## IrBr3 (space group C2/m)
rVV10 results
energy of formation: -0.6 eV/atom
experiment: formation enthalpy -177.8 kJ/mol, or -0.4607 eV/atom (298.15 K)

## Al5AsSb4 (space group #82), Te replacing Sb (Te_Sb), substitution level 1/16
DFT-LDA results
remark: doubtful: it includes the strain energy of another functional's geometry
substitution energy: 0.4 eV

## RhGaSb(110) surface (space group #216), film 6.5 angstroms in thickness
GGA-PBEsol results
work function: 4.6 eV

## Y2Sn3Sb (space group I41/amd), neutral Y vacancy, 24-atom cell, from the pure elements
OFR2 results
remark: doubtful: it includes the strain energy of another functional's geometry
defect formation energy: 3.6 eV

## Ag5Sn(010) surface (space group #65), film 18.1 angstroms in thickness
HSE results
remark: doubtful
work function: 4.0 eV

## FeCo3(10-10) surface (space group #164), film 4.2 angstroms in thickness
GGA-PBEsol results
surface energy: 2.8 J/m2

## IrZnGa (space group P-62m)
HSE results
density of states within about 0.4 eV of the Fermi level: 0.286 states/eV per atom

## MnPd2Ga(100) surface (space group #139), film 4.0 angstroms in thickness
r²SCAN results
work function: 4.3 eV

## AuAg2In (space group #119), Sn replacing In (Sn_In), substitution level 1/8
HSE results
density of states within about 0.4 eV of the Fermi level: 0.252 states/eV per atom

## NbRh (space group P21/m), (110) surface, 9.5 Å film
r²SCAN results
surface energy: 2.3 J/m2

## MnB2TiO6 (space group #148), Al replacing B (Al_B), with 7.14% aluminum
GGA-PBEsol results
net spin moment of the cell: 35 μB
largest spin moment on one atom: 4.202 μB

## BaAgBi(11-20) surface (space group #187), film 9.7 angstroms in thickness
r²SCAN+SOC results
calculated band gap: 0.2 eV

## Mo2N3(010) surface (space group #8), film 17.1 angstroms in thickness
r²SCAN results
remark: doubtful
work function: 4.1 eV

## Cs2Rh2SeS3 (space group Cm)
GGA-PBEsol results
transverse speed of sound in a polycrystal: 2.453 km/s
elastic Debye temperature: 288.9 K

## MgNiSi (space group #62)
r²SCAN results
lattice constant a: 6.356 Å
lattice constant b: 3.951 Å
lattice constant c: 6.720 Å
density: 4.373 g/cm³
mean distance to the nearest neighbour: 2.434 Å
shortest distance between two atoms: 2.304 Å

## copper germanium sulfide (space group #44)
r²SCAN results
lattice constant a: 3.747 Å
lattice constant b: 11.11 Å
lattice constant c: 5.278 Å

## LiCu2AgZrSe4 (space group P-42m)
r²SCAN results
mean electron mass: 0.34 m_e

## CsRbIn2As2O (space group #8)
r²SCAN results
bulk modulus: 27 GPa

## TiNi3Ge2 (space group #194), Sn replacing Ge (Sn_Ge), substitution level 1/12
GGA-PBEsol results
density of states within about 0.4 eV of the Fermi level: 0.705 states/eV per atom

## MgZn7S4Se4 (space group #156), neutral S-site vacancy (V_S) (site 3 of 4), 48-atom supercell, referenced to the pure elements
r²SCAN results
defect formation energy: 4.2 eV

## SrRuSn3 (space group #107)
r²SCAN+SOC results
density of states within about 0.2 eV of the Fermi level: 0.677 states/eV per atom

## CoNi2Cu3Al6 (space group #65), neutral antisite Al on the Cu sublattice (Al_Cu) (next to 8 Al, 3 Cu and 3 Ni), 24-atom supercell, referenced to the pure elements
GGA-PBEsol results
defect formation energy: 1.1 eV

## ScHfAg (space group Pnma), (001) surface, 6.0 Å film
HSE results
density of states within about 0.2 eV of the Fermi level: 1.190 states/eV per atom

## Ba2Pd6CuP (space group #166), Ag replacing Cu (Ag_Cu), substitution level 1/4
GGA-PBEsol results
substitution energy: 0.7 eV